{"formula": "the reaction Rh(acac)(cod)* → Rh(acac)* + cod* on Rh(111) precovered with 1.3 acac per nm²", "case": "1.57 nm² cell, acac: acetylacetonate, cod: 1,5-cyclooctadiene", "xc": "harmonic transition-state theory on rev-vdW-DF2", "remark": "this method missed its lab check on clean surfaces' barriers; may be too fast, as any rise to the separated fragments isn't counted", "log10 of the rate constant of the forward reaction in s⁻¹ at 200 °C": -9.7, "log10 of the rate constant of the forward reaction in s⁻¹ at 300 °C": -5.4, "log10 of the rate constant of the forward reaction in s⁻¹ at 400 °C": -2.4, "log10 of the probability of reaction per impinging gas molecule at 300 °C, provided the layer does not block it": -5.1}
{"formula": "a-InGaZnO4 model prepared by cooling at 3 K/ps", "case": "O atom (bonded to 1 In, 1 Ga and 1 Zn; 3.91 Å from the defect) at an O vacancy holding one H (charge -1; as H on metal; the missing O was bonded to 2 Ga and 2 Zn; nearest metals Ga at 1.6 Å, Zn at 1.7 Å, Zn at 2.0 Å, Ga at 2.5 Å and Zn at 3.4 Å)", "xc": "DFT-r2SCAN", "remark": "such values missed their lab check; a learned potential made the glass; it may ionize in a larger cell; metals trap two of the electrons, and in HSE06 such forms are almost never as stable as charge +1", "¹⁷O quadrupolar coupling constant C_Q [MHz]": 4.92, "asymmetry parameter of the nuclear quadrupole interaction": 0.66}
{"formula": "Ni2Al3", "sg": "P-3m1", "case": "Mg migration by the vacancy mechanism, on Al's site, paired with a vacancy of Al", "xc": "PBEsol on r2SCAN geometries", "remark": "not checked against measurements; the host rearranges differently round the pair and the lone vacancy; in the lowest pair an atom of Ni has filled the Al vacancy and left its own site empty", "solute–vacancy binding energy (positive = attractive) [eV]": 0.43}
{"formula": "HI on the Si-terminated IrSi(011) surface (axes b < a < c) with a precoverage of 8.9 I per nm²", "case": "periodic surface cell of 1.57 square nanometres", "xc": "r2SCAN+rVV10//rev-vdW-DF2", "remark": "the same calculation in rev-vdW-DF2 missed its lab check on clean surfaces; an adsorbed state may be short-lived; it binds differently on the clean surface", "coverage-induced change in adsorption energy from the clean surface (positive if weaker) [eV]": 0.12}
{"formula": "amorphous InGaO_x (In/Ga = 3/1)", "case": "O atom (neighbours In at 2.08 Å (which has 6 O), In at 2.09 Å (6 O), In at 2.19 Å (6 O); 2.63 Å from the defect) at interstitial H (charge -1; as H on metal; nearest metals In at 1.8 Å, Ga at 2.1 Å, In at 2.7 Å, In at 2.9 Å and In at 3.3 Å)", "xc": "DFT-r2SCAN", "remark": "not checked against measurements; a learned potential made the glass; usually not the lowest form at this charge; without the cell's charged background, about 0.2 eV higher per unit of positive charge; with the core hole its sign may differ", "initial-state chemical shift of the O 1s binding energy from its mean in the defect-free film [eV]": -0.85, "initial-state O 1s core-level binding energy shift relative to the same atom in the defect-free structure [eV]": -0.46}
{"formula": "CuCl (110)", "case": "ligand transfer Cl* + Al(CH3)3 → CH3* + AlCl(CH3)2, which hands CH3 to a top Cu atom (originally bonded to 3 Cl), in-plane supercell area: 1.60 nm2", "xc": "HSE06-D3(BJ)//r2SCAN+rVV10", "remark": "not checked against measurements; the whole slab distorted, so it may not be the real surface", "binding energy of the reactant on the surface before reaction (negative if bound) [eV]": -0.86, "energy of the separated products relative to the separated reactants, in the most stable surface configuration found [eV]": -0.03}
{"formula": "decomposition of HCO* to CH* and O* on the Sc/Si-terminated (010) surface of ScSi indexed with c < a < b", "xc": "RPBE//rev-vdW-DF2", "activation energy from the adsorbed reactant [eV]": 0.76}
{"formula": "hexagonal germanium dioxide", "case": "complex of substitutional fluorine on the oxygen site and substitutional aluminum on the germanium site (FO–AlGe), charge 0, atom: O with 1 Al at 1.70 Å and 1 Ge at 1.72 Å, 1.7 Å from the defect", "xc": "PBEsol ΔSCF on r2SCAN geometries", "remark": "such values missed their lab check", "O 1s XPS chemical shift relative to the defect-free host [eV]": -0.75}
{"formula": "a single Co adatom on two layers of pseudomorphic Ag on Pt(111)", "xc": "DFT-PBEsol", "remark": "the same calculation in r2SCAN+rVV10 missed its lab check on metal adatoms; the added element's arrangement is assumed", "adatom binding energy relative to the free atom (negative = bound) [eV]": -2.830}
{"formula": "HF2⁻ attack on a ScF2(H2O)-OSc(OH)2(H2O) cluster representing Sc2O3 with Sc–O bond rupture in aqueous medium", "case": "3 extra explicit H2O, [etchant] = 1 M, incoming ligand coordinates to the metal first", "xc": "ωB97M-V/C-PCM//B3LYP-D4", "remark": "this method missed its lab check; the metal has fewer neighbors than in many solids, so may react far more easily than its film; the metal may hold too few waters; ωB97M-V's barriers on metals are below measured ones; forms with a further bridge, which can be much lower, were left out", "free energy of activation ΔG_act (25 °C, max. rise from reactants or any prior minimum) [kJ mol⁻¹]": 46.1, "common logarithm of the transition-state theory (TST) rate per bond per second in 1 molar etchant at 25 °C": 4.7}
{"formula": "InAl7N8", "sg": "Cm", "case": "Au on In's site, an ordered alloy", "xc": "r2SCAN with HSE06 band edges", "remark": "spin-orbit coupling matters here, and is left out; less sure for a partly filled d or f shell; the host's gap may be too narrow", "trap level Et − Ev (+1/0) [eV]": 1.44, "trap depth Ec − Et (+1/0) [eV]": 3.09, "trap level Et − Ev (0/−1) [eV]": 2.22, "trap depth Ec − Et (0/−1) [eV]": 2.31, "trap level Et − Ev (−1/−2) [eV]": 2.85, "trap depth Ec − Et (−1/−2) [eV]": 1.68}
{"formula": "α-cristobalite SiO2(101) at 4.9 NH2/nm²", "case": "etch step (*O)SiF3 + HCl(g) → *OH + SiClF3(g) (HCl breaking the last Si-O back bond; once the site has reacted with 2 HF), lateral cell size: 1.63 nm²", "xc": "transition-state theory on r2SCAN+rVV10", "remark": "this method missed its lab check on barriers; a higher saddle may lie on the way; a proton is already shared or passed in the adsorbed state; the surface is metastable, as it has a lower form", "log₁₀ of the surface reaction rate constant k (s⁻¹) from the adsorbed state at 25 °C": -15.8, "log₁₀ of the surface reaction rate constant k (s⁻¹) from the adsorbed state at 250 °C": -3.5, "log₁₀ of the surface reaction rate constant k (s⁻¹) from the adsorbed state at 600 °C": 3.1}
{"formula": "reaction Ti(N(CH3)2)3(Cp)* + H* → Ti(N(CH3)2)2(Cp)* + HN(CH3)2* on N/Ti-terminated TiN(100)", "xc": "harmonic transition-state theory on RPBE//rev-vdW-DF2", "log10 of the forward reaction rate per site in s⁻¹ at unit coverages and 200 °C": 2.3, "log10 of the forward reaction rate per site in s⁻¹ at unit coverages and 300 °C": 4.2, "log10 of the forward reaction rate per site in s⁻¹ at unit coverages and 400 °C": 5.6, "log₁₀(k_−1/s⁻¹), reverse step, per site with θ = 1 for each reacting adsorbate, T = 300 °C": -12.1}
{"formula": "amorphous Ga2O3", "case": "O atom (bonded to 3 Ga; 3.53 Å from the defect) (the higher in coupling of 2 such) at interstitial H (charge -1; as a hydroxyl; nearest metals Ga at 2.4 Å, Ga at 2.4 Å, Ga at 2.5 Å, Ga at 3.0 Å and Ga at 3.2 Å)", "xc": "LAK on r2SCAN geometries", "remark": "such values missed their lab check; a learned potential made the glass; metals trap two of the electrons", "¹⁷O quadrupolar coupling constant C_Q [MHz]": 5.20}
{"formula": "non-crystalline In–Ga–Zn oxide with [In]:[Ga]:[Zn] = 1:4:1", "case": "O atom (neighbours Ga at 1.86 Å (which has 3 O), Zn at 2.00 Å (4 O), Zn at 2.05 Å (5 O), In at 2.13 Å (5 O); 3.58 Å from the defect) at an O vacancy holding one H (charge 0; as H on metal; the missing O was bonded to 1 In and 2 Ga; nearest metals Ga at 1.7 Å, Ga at 1.9 Å, In at 2.4 Å, Ga at 3.4 Å and Zn at 3.5 Å)", "xc": "HSE06 on r2SCAN geometries", "remark": "a learned potential made the glass; it may ionize in a larger cell; this form is never the stable one in HSE06", "l = 0 component of the spin population in the atom's PAW augmentation sphere [electrons]": 0.008, "p component of the local spin magnetization in the PAW sphere [electrons]": 0.042}
{"formula": "amorphous Si3N4 with 4.3 F and 4.3 NH per nm²", "case": "band of the N-H stretch of hydrogen-bonded NH bonded to two Si (2 modes per cell), slab model with a cell area of 1.2 nm²", "xc": "r2SCAN+rVV10", "remark": "not checked against measurements; one small patch, and a learned potential made the glass", "out-of-plane IR intensity per cell [km/mol]": 26}
{"formula": "bare anatase TiO2(101)", "case": "reaction AlMe2(OiPr) → AlMe(OiPr)* + Me* (dissociative adsorption), computational cell spanning 1.16 nm^2", "xc": "r2SCAN+rVV10", "change in zero-point energy from the adsorbed initial state to the transition state [eV]": -0.04, "zero-point vibrational energy (ZPVE) correction to the transition state energy with respect to the isolated reactants [eV]": 0.00, "ZPE contribution to the adsorption energy of the intact reactant [eV]": 0.04, "ΔZPE_rxn (separated reactants → product) [eV]": 0.01}
{"formula": "calcium-doped ZnO, hexagonal BN-like polymorph with planarity enforced, 8.33% cation-site doping", "case": "lattice-matched in plane to wurtzite (0001), biaxially strained by -2%, one SQS supercell (Zn44Ca4O48)", "xc": "DFT-PBEsol", "remark": "the same calculation in HSE06 missed its lab check", "calculated electronic band gap (counting any defect levels) [eV]": 0.98}
{"formula": "short-circuited Ru(0001)/Hf0.5Zr0.5O2(111)/Ru(0001) capacitor with a polar Pca2_1 film", "case": "6 cation planes thick, ordered alloy, hcp Ru strained to fit the film, abrupt single-domain model, polarization counted from cubic fluorite, with Sr in place of all the outermost cations and 1 O removed for each outermost cation at its top interface, polarized toward the top interface", "xc": "r2SCAN+rVV10", "remark": "not checked against measurements", "out-of-plane polarization Pz of the film's central structure, evaluated at zero field with cubic fluorite as the reference [μC/cm²]": 32.4, "mid-film ε⊥ (vs. bulk clamped to the film's in-plane lattice) [%]": 1.1, "average out-of-plane polar displacement of cations relative to anions in the bulk [Å]": 0.17}
{"formula": "silicon-I", "case": "complex of a substitutional nitrogen dopant and a substitutional boron dopant (NSi–BSi), spin-polarized, total moment 0 μB at charge state 0 and 1 μB at charge state -1", "xc": "r2SCAN + one-dimensional multiphonon theory with HSE06 coupling", "remark": "such values missed their lab check badly, and real capture can be far faster", "σn (direct multiphonon, 300 K, q = 0) [cm²]": 1.9e-14}
{"formula": "reaction Mo(PhEt)2* + O* → Mo(PhEt)* + cyclo[C(CH2CH3)(O)CHCHCHCHCH]* on Mo(321) precovered with 7.8 O per nm²", "case": "1.67 nm² cell, PhEt: ethylbenzene", "xc": "rev-vdW-DF2", "remark": "this method missed its lab check on clean surfaces' barriers; a pose with a barely broken bond is lower; an adsorbate's ring lies on the surface, and has nearly left its metal; an adsorbed state may be short-lived; the layer rearranges into a higher form than its reference, and a lower one may exist; the barrier may be far too high, as the path may not begin at the reactant's lowest pose; the path may rise further; the barrier may be too low, as DFT didn't follow the whole path; a lower path may have been missed; only an estimate, as no saddle converged", "activation energy Ea (reference: reactants adsorbed separately) [eV]": 4.35}
{"formula": "AlN:S (P63mc, [S] = 3.0×10²¹ cm⁻³, 6.25% of N sites)", "case": "periodic dopants in the neutral charge state, lattice vectors of the r2SCAN-relaxed undoped host, spin-orbit effects omitted", "xc": "DFT-r2SCAN", "remark": "not checked against measurements", "change in VBM energy due to doping, with the host atom cores as reference [eV]": -0.058, "unfolded weight at the valence band edge Ev [%]": 96, "S character of the VBM [%]": 6.5, "VB edge exchange splitting (minority spin minus majority spin) [eV]": 0.028}
{"formula": "non-crystalline In–Ga–Zn oxide with [In]:[Ga]:[Zn] = 2:3:1", "case": "O atom (neighbours Ga at 1.94 Å (which has 5 O), In at 2.12 Å (6 O), Ga at 2.14 Å (5 O), In at 2.25 Å (5 O); 3.74 Å from the defect) at an O vacancy holding one H (charge +1; as H on metal; the missing O was bonded to 1 In and 2 Ga; nearest metals Ga at 1.8 Å, In at 2.2 Å, Ga at 2.5 Å, Ga at 3.4 Å and Ga at 3.8 Å)", "xc": "LAK on r2SCAN geometries", "remark": "such values missed their lab check; a learned potential made the glass; the sign means little, as η is near 1", "¹⁷O quadrupolar coupling constant C_Q [MHz]": -2.36, "asymmetry parameter of the nuclear quadrupole interaction": 0.92}
{"formula": "a bilayer of WSiGeN4 (N-Si-N-W-N-Ge-N from the bottom) on WSi2N4 in AbBcBbA CaAbAaC stacking", "case": "sites lettered from the bottom, anions in capitals, strained to a common lattice", "xc": "HSE06-D3(BJ) on r2SCAN+rVV10 geometries", "remark": "not checked against measurements; sensitive to the layer spacing, which this method didn't relax", "energy relative to AbBcBbA BcCaCcB stacking [meV per unit cell]": 0.06}